Q: What does PBEsol on r2SCAN geometries give for one impact of a neutral 25 eV Ar atom on a-SiO2 with 2.1 OSiMe3 nm⁻² and 2.1 OH nm⁻² (incident along the normal, aimed at a point 0.1 Å from the highest Si atom, on a line that passes 1.55 Å from H 1.8 Å above the top and 1.67 Å from H 1.9 Å above the top, slab at 0 K) (remark: not checked against measurements; a longer run might end differently; one trajectory, not a mean; a learned potential made the glass)?
A: The energy of the relaxed post-impact slab and all outgoing species at rest, relative to the initial slab plus the isolated projectile is 4.20 eV.

Task: estimate the LAK on r2SCAN geometries result for a Ga atom (neighbours O at 1.88, 1.88 and 1.91 Å; H at 2.15 Å; nearest metal Zn at 2.86 Å; 1.57 Å from the defect) with the most spin in its sphere at an O vacancy holding one H (charge 0; as H on metal; the missing O was bonded to 1 Ga and 2 Zn; nearest metals Ga at 1.6 Å, Zn at 1.9 Å, Zn at 1.9 Å, Zn at 2.9 Å and Ga at 3.2 Å) in Ga-Zn-O in the amorphous phase (Ga:Zn at. ratio 1:5) (remark: not checked against measurements; a learned potential made the glass; it may ionize in a larger cell; the isotropic part lacks core polarization; this form is never the stable one in HSE06).
Answer: isotropic component of the ⁶⁹Ga hyperfine coupling tensor 1828 MHz, ⁶⁹Ga principal HFCC (smallest in magnitude) 1772 MHz, intermediate-magnitude ⁶⁹Ga A-tensor principal component 1777 MHz and ⁶⁹Ga HFC tensor principal value of greatest magnitude 1935 MHz

Task: estimate the r²SCAN result for vacancy-mediated migration of niobium in cubic W in No. 223 (on W's site, paired with a vacancy of W).
Answer: Bader charge on Nb in the most stable configuration 1.02 e, local magnetic moment on Nb in the most stable configuration 0 μ_B, relaxation volume Ω_rel of the lowest-energy state -4.6 Å3 and d_min(Nb-W) in the lowest-energy configuration 2.68 Å

Task: estimate the r²SCAN result for cleavage through a sheet of Fe on Al sites in the (10-10) plane of hexagonal AlN in No. 186 (wurtzite structure, 1.62 Fe per nm² or 1 per 4 primitive cells of the plane, neutral cell, cut between atomic planes 1.79 Å apart, with Al and N outermost on both sides).
Answer: ideal work of separation (rigid, fully separated) 5.773 J/m^2

Q: What does r2SCAN+rVV10//rev-vdW-DF2 give for Rh(hfac)(CO)2 adsorbed on Rh(211) precovered with 1.1 hfac per nm² (1.78 nm² cell, hfac: hexafluoroacetylacetonate) (remark: the same calculation in rev-vdW-DF2 missed its lab check on clean surfaces; the slab's lower magnetic state isn't used; it binds differently on the clean surface)?
A: The E_ads − E_ads(clean surface), positive if weaker is 0.33 eV.

Task: estimate the HSE06 result for a fluorine substitutional on oxygen complexed with a fluorine substitutional on oxygen in orthorhombic Si2N2O in No. 36 (in its lowest form at each charge) (remark: not checked against measurements).
Answer: lowest eigenvalue of the elastic dipole tensor in charge state 0 (positive for lattice expansion) -14.8 eV, second-largest principal component of the elastic dipole tensor for charge state 0 (positive if the defect expands the lattice) -1.5 eV and highest principal component of the elastic dipole tensor, P_max (charge state 0, positive for expansion of the host) 1.0 eV

Task: estimate the r²SCAN result for an O atom (bonded to 1 In and 2 Ga; 2.43 Å from the defect) at interstitial H (charge -1; as a hydroxyl; nearest metals Ga at 2.4 Å, Ga at 2.6 Å, In at 2.7 Å, Ga at 2.9 Å and In at 2.9 Å) in In-Ga-O in the amorphous phase (In:Ga at. ratio 1:2) (remark: such values missed their lab check; a learned potential made the glass; metals trap two of the electrons, and in HSE06 such forms are almost never as stable as charge +1; includes a lasting rearrangement of the glass).
Answer: electric quadrupole coupling constant C_Q of the O-17 nucleus 4.28 MHz and ηQ 0.47

Task: estimate the r²SCAN result for an O atom (bonded to 1 Ga and 2 Zn; 3.92 Å from the defect) at interstitial H (charge -1; as a hydroxyl; nearest metals Zn at 2.2 Å, Zn at 2.4 Å, Zn at 2.5 Å, Zn at 2.6 Å and Zn at 2.7 Å) in amorphous Ga-Zn oxide (Ga:Zn = 1:2) (remark: such values missed their lab check; a learned potential made the glass; metals trap two of the electrons, and in HSE06 such forms are almost never as stable as charge +1; includes a lasting rearrangement of the glass).
Answer: electric quadrupole coupling constant C_Q of the O-17 nucleus 3.65 MHz and ηQ 0.86

Q: What does HSE06 ΔSCF on r2SCAN geometries give for an O atom (neighbours Ga at 1.83 Å (which has 4 O), Zn at 1.93 Å (4 O), Zn at 1.98 Å (4 O); 2.61 Å from the defect) at interstitial H (charge -1; as H on metal; nearest metals Ga at 1.6 Å, Ga at 2.0 Å, Ga at 2.9 Å, In at 3.0 Å and Zn at 3.3 Å) in a-InGaZnO (In:Ga:Zn = 1:3:6) (remark: not checked against measurements; a learned potential made the glass; usually not the lowest form at this charge; without the cell's charged background, about 0.2 eV higher per unit of positive charge)?
A: The O 1s BE shift vs. mean O BE of the defect-free film is -0.48 eV.

Q: What does harmonic transition-state theory on rev-vdW-DF2 give for the reaction Ti(C6H6)2* → Ti(cyclo[CCHCHCHCHCH])(C6H6)* + H* on Si/Ti-terminated Ti5Si3(0001) (remark: this method missed its lab check on barriers; the program warned about an electronic state)?
A: The log10 kf(200 °C) in s⁻¹ is 12.8, the log10 kf(300 °C) in s⁻¹ is 12.8, the log10 kf(400 °C) in s⁻¹ is 12.8, the base-10 logarithm of the per-site reverse rate constant in s⁻¹ at 300 °C and unit coverages is -11.7 and the log10 of the reaction probability per incident gas molecule at 300 °C is 0.0.

Q: What does DD-r2SCAN give for a nitrogen substitutional on oxygen in A-type La2O3 (net spin 1 μB at charge 0 and 0 μB at charge -1) (remark: such values missed their lab check)?
A: The full width at half maximum of the emission band at 0 K for electron capture at charge 0 is 0.44 eV.

Task: estimate the r2SCAN+rVV10 result for the band of the Si-H stretch of SiH bonded to Ge and two Si (one mode per cell) at the reacting site after the step SiHCl3(g) → SiHCl2* + Cl* (at two bonded surface atoms (bare Ge and bare Ge)) on otherwise H-saturated Si(110) surface (1.3 nm² cell) (remark: the product may have lower forms).
Answer: harmonic wavenumber 2183 cm^-1, band position with Morse anharmonic correction 2105 cm^-1 and harmonic wavenumber after deuteration (H → D) 1570 cm^-1

Q: What does ωB97X-D3(BJ) give for the transition state of the gas-phase oxidative addition Mo(EtCp)2 + SiH4 → MoH(EtCp)2(SiH3) (singlet path) (remark: spin-contaminated)?
A: The bond-breaking Si···H distance is 1.50 Å, the MBO of the breaking Si–H bond is 0.84, the distance between the Mo and Si atoms of the bond being made is 3.53 Å, the Mayer's bond order for the nascent molybdenum-silicon bond is 0.12, the distance between the Mo and H atoms of the bond being made is 2.36 Å and the Mayer's bond order for the nascent molybdenum-hydrogen bond is 0.11.

Task: estimate the r²SCAN result for a near-interfacial C atom occupying one Si site in a stack of SiO2 on the polar planes of 4H-SiC (1.3 Å into the amorphous SiO2 from interface 2, the C face, (000-1), of 4H-SiC against SiO2, at a site bonded to 4 O) (remark: one site in one model; the same calculation in HSE06 missed its lab check).
Answer: defect effective U parameter centered on charge state +1 0.40 eV

Task: estimate the RPBE//rev-vdW-DF2 result for O3 on the (211) surface of iridium precovered with 9.1 oxygen atoms per nm² (1.09 nm² cell) (remark: the same calculation in rev-vdW-DF2 missed its lab check on clean surfaces; the layer rearranges into a higher form than its reference, and a lower one may exist; an adsorbed state may be short-lived; it may split as it lands; a stray imaginary mode, so a lower structure may lie near; the layer has a lower arrangement that the search missed; the search may have missed a lower arrangement of the layer).
Answer: E_ads − E_ads(clean surface), positive if weaker 2.90 eV

Task: estimate the r²SCAN result for interstitial C at the Lomer edge dislocation in cubic C in No. 227 (Burgers vector 1/2⟨110⟩, line along ⟨110⟩, glide plane (001), core structure: 5/7 ring, one defect per 10.1 Å of line) (remark: the crystal between the cell's cores is strongly sheared).
Answer: ΔV_rel (bulk, q = 0) 10.9 Å3

Task: estimate the r²SCAN result for vacancy-mediated migration of germanium in cubic Ni3Si in No. 221 (starting from Ge on Ni's site and a vacancy of Ni, whose lowest pair has Ge moved to Si's site) (remark: this method missed its lab check; an upper bound).
Answer: Q at fixed vacancy concentration 0.82 eV

Task: estimate the HSE06 result for interstitial Cr in rhombohedral BaTiO3 in R3m (with the pure elements as reservoirs) (remark: a lower state may be missing; a hybrid suits this metal reservoir poorly; not checked against measurements).
Answer: formation energy with the Fermi level at midgap 0.78 eV, most stable charge state with the Fermi level at midgap 2 e, E_f(q = +5, EF = E_VBM) -6.43 eV, E_f(q = +3, EF = E_VBM) -5.12 eV, E_f(q = +2, EF = E_VBM) -3.38 eV and E_f(q = 0, EF = E_VBM) 4.01 eV

Task: estimate the rev-vdW-DF2//r2SCAN+rVV10 result for the ligand transfer F* + Al(C2H5)3 → C2H5* + AlF(C2H5)2, which hands C2H5 to a top Mg atom (originally bonded to 5 F) on MgF2(110) (1.58 nm² cell) (remark: r2SCAN+rVV10 missed its lab check on barriers; a higher saddle may lie on the way; a lower path may exist).
Answer: ΔE‡ relative to the adsorbed state 1.24 eV, energy of the TS referenced to the separated reactants -0.22 eV, Ea,rev (from the adsorbed products) 0.51 eV and effective activation energy Ea,eff (largest uphill climb from any state to a later one, desorption included) 3.10 eV

Task: estimate the PBEsol on rescaled r2SCAN geometries result for S trapped at a vacancy of Zr in cubic ZrN in No. 225 (remark: not checked against measurements; the lowest interstitial has a host atom off its site, which may take a high barrier to reach; in the undisturbed crystal it would dissolve less, bind to vacancies much more strongly and perhaps move faster; the small cell strains the interstitial, raising its energy).
Answer: base-10 logarithm of the number of vacancies per host atom needed to bind half of the sulfur atoms at 100 °C -33.7, base-10 logarithm of the number of vacancies per host atom needed to bind half of the sulfur atoms at 400 °C -18.7 and base-10 logarithm of the number of vacancies per host atom needed to bind half of the sulfur atoms at 800 °C -11.8

Task: estimate the RPBE result for O migration along the N-terminated Ir(111)/TiN(111) coincidence interface (matched at 16:13 surface cells, rotated by 13.9°, TiN strained by 0.8% and 0.8%) (remark: the same calculation in r2SCAN missed its lab check; an idealized interface; metastable, as the host can rebuild around the defect; some host atoms leave their sites in the lowest form).
Answer: energy of O in the interstitial position above its ground-state configuration there 0.00 eV

Task: estimate the r²SCAN result for an In atom (bonded to 5 O; to 6 O without the defect; 2.06 Å from the defect) at an O vacancy (charge +2; the missing O was bonded to 3 In; nearest metals In at 2.1 Å, In at 2.1 Å, In at 2.7 Å, Zn at 3.0 Å and In at 3.8 Å) in amorphous In-Zn oxide (In:Zn = 5:1) (remark: not checked against measurements; a learned potential made the glass; without the cell's charged background, about 0.2 eV higher per unit of positive charge; with the core hole its sign may differ).
Answer: initial-state ΔBE(In 1s) vs. the In mean in the defect-free film 0.08 eV and In 1s binding energy shift without final-state effects, relative to the same atom in the absence of the defect 0.08 eV

Task: estimate the BEEF-vdW + harmonic transition-state theory on rescaled rev-vdW-DF2 geometries and vibrations result for hydrogen ingress at the stepped (10-15) face of ruthenium (the most weakly bound atom of an adsorbed layer of 9.9 H atoms/nm² (10 per cell), with the others left on the surface, from its most stable site on the surface to that up to 2.15 Å deep, no tunneling) (remark: not checked against measurements).
Answer: log10 k (k in s⁻¹) at 200 °C 0.9, log10 k (k in s⁻¹) at 300 °C 3.0 and log10 k (k in s⁻¹) at 400 °C 4.5

Q: What does r2SCAN+rVV10 give for N-doped antipolar Pbca ZrO2 (3.12% of anion sites) with charge-compensating vacancies on 1.56% of the O sites (clamped to the polar phase's (111) plane at 0% biaxial strain, in its own lowest orientation, Zr32O61N2 cell)?
A: The Bader charge of Zr (average) is 2.67 e, the Bader charge of O (average) is -1.35 e and the Bader charge of N (average) is -1.68 e.